zincblende zinc monosulfide, nearest-neighbor Ag_Zn–V_Zn pair, charge -1, atom: S with 1 S at 2.15 Å and 2 Zn at 2.38 Å, 1.8 Å from the defect
functional: r2SCAN meta-GGA
ground-state Bader charge of S: -0.46 e
Bader charge difference Δq of S (defective minus pristine crystal): 0.48 e

wurtzite aluminium nitride, nearest-neighbor Hf_Al–Mg_Al pair, ground-state structure at each charge state q
functional: r2SCAN meta-GGA
remark: not checked against measurements
V_rel (q = 0): 12.1 Å³
formation energy sensitivity to equibiaxial tensile strain in the (001) plane for the defect with charge 0, ∂E_form/∂ε: -329 meV/%
strain derivative of the defect formation energy for uniaxial stress along [100] (tensile strain positive), charge state 0, minimum over defect orientations: -126 meV/%
strain derivative of the defect formation energy for uniaxial stress along [100] (tensile strain positive), charge state 0, maximum over defect orientations: -113 meV/%

individual Ag adatom on a bare (-111)-oriented monoclinic HfO2 substrate
functional: transition-state theory on HSE06//r²SCAN+rVV10 with r²SCAN+rVV10's prefactor
remark: the same calculation in r2SCAN+rVV10 missed its lab check on barriers
k_hop per path along the easiest direction (T = 25 °C): 2.2e+09 s⁻¹
k_hop per path along the easiest direction (T = 100 °C): 9e+09 s⁻¹
k_hop per path along the easiest direction (T = 250 °C): 4.4e+10 s⁻¹
k_hop per path along the easiest direction (T = 400 °C): 1.1e+11 s⁻¹

non-crystalline InGaZnO4 formed by cooling at 3 kelvin per picosecond, O atom (bonded to 2 In and 2 Ga; to 2 In and 1 Ga without the defect; 3.20 Å from the defect) at an O vacancy (charge 0; the missing O was bonded to 2 In and 2 Zn; nearest metals In at 1.9 Å, In at 1.9 Å, Zn at 2.2 Å, Zn at 2.3 Å and Ga at 3.4 Å)
functional: LAK on r²SCAN geometries
remark: such values missed their lab check; a learned potential made the glass; the sign means little, as η is near 1
C_Q (e²qQ/h) of ¹⁷O: -2.92 MHz

reaction Ni(dmap)2* → Ni(dmap)* + dmap* on Al-terminated NiAl(100), dmap: 1-dimethylamino-2-propoxide
functional: RPBE//rev-vdW-DF2
ETS − E(gas-phase reactant): -3.47 eV

intermediate species in the vapor-phase ligand exchange of Nb(CH3)3F2 with Al(CH3)3 producing Nb(CH3)4F and Al(CH3)2F, total spin 0, having both the existing and the new bonds
functional: r²SCAN-D4//ωB97X-D3(BJ)
remark: not checked against measurements
H_rel (298 K, separated reactants as zero): -49.9 kJ mol⁻¹

the reaction CH3OH* → CH3* + OH* on Ru(0001) precovered with 3.1 Me-amd per nm², 1.59 nm² cell, Me-amd: N,N'-dimethylacetamidinate
functional: rev-vdW-DF2
remark: not checked against measurements
ΔE of reaction with adsorbates at infinite separation: -0.78 eV

α-cristobalite SiO2(101) with 4.9 single silanols per nm², band of the wag of CH2 bonded to two C (mixed with the bend of CH bonded to two C and Ru; the higher in wavenumber of 2 such; one mode per cell) at the reacting site after the step Ru(chd)(CO)3 → Ru(chd)(CO)2* + CO (chd = 1,3-cyclohexadiene), 1.6 nm² cell
functional: rev-vdW-DF2
remark: not checked against measurements; the product may have lower forms
infrared intensity I⊥ (per cell, field perpendicular to the surface plane): 0.0 km/mol

fcc Rh Σ5 (001) twist grain boundary containing N, one solute per 0.72 nm² of boundary area
functional: RPBE
remark: only its sign in r2SCAN was checked against measurements
Rice-Wang ΔW_sep per solute, most favorable free-surface site on either side of the fracture (< 0 embrittling): -1.24 eV

trinickel aluminide (Ni3Al) (Pm-3m, no. 221), N trapped at a vacancy of Al
functional: r2SCAN meta-GGA
remark: not checked against measurements; run without spin, though r2SCAN would give the crystal moments
log10 of the vacancy concentration per host atom required to trap 50% of the N at 100 °C: -7.4
log10 of the vacancy concentration per host atom required to trap 50% of the N at 400 °C: -5.0
log10 of the vacancy concentration per host atom required to trap 50% of the N at 800 °C: -3.9

pristine Cu(111), Al atom (bonded to 3 O, and to Cu of the surface) of intact adsorbed Al(OMe)3, surface coverage 1.14 nm⁻²
functional: r²SCAN ΔSCF on r²SCAN+rVV10 geometries
remark: its lab check passed, but had no case like this; its calibration, in a metal, may not carry over
Al 2p3/2 core-level binding energy relative to EF (calibrated against one experimental peak): 72.93 eV

hexagonal gallium mononitride, nearest-neighbor Fe_Ga–N_i pair, net spin moment: 3 μB for charge +1, 4 μB for charge 0, metastable defect configuration for charge +1
functional: DD-r²SCAN
remark: may be a broken-symmetry spin state
total mass-weighted distortion ΔQ (+1/0): 1.46 amu^½ Å
ΔR_max between charge states +1 and 0: 0.08 Å

the product complex of the gas-phase ligand exchange Mo(CH3)Cl3 + Al(CH3)3 → Mo(CH3)2Cl2 + Al(CH3)2Cl, triplet
functional: PW6B95-D3(BJ)//ωB97X-D3(BJ)
remark: not checked against measurements
H_rel (298 K, separated reactants as zero): -135.7 kJ mol⁻¹

gas-phase dissociative electron attachment e⁻ + PdH(hfac) → Pd(hfac) + H⁻, hfac: hexafluoroacetylacetonato
functional: PBE0-D3(BJ)//ωB97X-D3(BJ)
remark: not checked against measurements
thermochemical onset at 0 K: 1.46 eV

ZrO2 (polar orthorhombic, No. 29) doped with Sc and W on 12.5% and 6.25% of the cation sites respectively, unstressed, one Zr26Sc4W2O64 special quasi-random structure, single-domain, long axis labelled 1, positive 3 along the polarization relative to the fluorite parent phase
functional: r²SCAN+rVV10
remark: not checked against measurements
piezoelectric stress coefficient e33: -1.90 C/m²
piezoelectric stress coefficient e31: -2.38 C/m²
piezoelectric stress coefficient e32: -2.14 C/m²
piezoelectric stress coefficient e15: -0.41 C/m²
piezoelectric stress coefficient e24: 0.64 C/m²

aqueous-phase association [ReO3(OH)(H2O)] + C3H4O4 ⇌ [ReO3(C3H3O4)(H2O)2], ligand, in any protonation state: malonate
functional: ωB97M-V/SMD//B3LYP-D4 with 12 explicit outer waters plus a DLPNO-CCSD(T) correction found without them
remark: not checked against measurements, and ωB97M-V/SMD's mean absolute error on binding constants is 2.5 log units; a species may have a lower form
common logarithm of the reaction equilibrium constant at 25 °C: -1.7